compound & system & theory & remark & isotropic ²⁷Al hyperfine coupling a [MHz] & axial ²⁷Al hyperfine coupling b (A∥ = a + 2b) [MHz] \\
\hline
wurtzite AlN & Ga-Hf pair (Ga_Al–Hf_Al), charge 0, spin 1/2, about C1 symmetry, nucleus: Al with 4 N at 1.90 to 1.92 Å, 2.97 Å from the atom with the most spin & DD-PBE0 on HSE06 geometries & the isotropic part lacks core polarization & 9.69 & 8.21 \\